HSE06 at r2SCAN's lattice gives Al on Y's site next to N on O's site in cubic Y2O3 [Ia-3] (charge -1, C1 symmetry) a mean distance from Al to 3 O neighbours (for the defect's Al) of 1.898 Å and a bond length N-Al (at the defect) of 1.920 Å.
r²SCAN gives Al on La's site next to a vacancy of O in hexagonal La2O3 [P-3m1] (charge -1, at a 4-fold site of O, C1 but nearly Cs symmetry) a mean distance from Al to 3 O neighbours (for the defect's Al) of 1.847 Å and a net spin moment of 1 μB.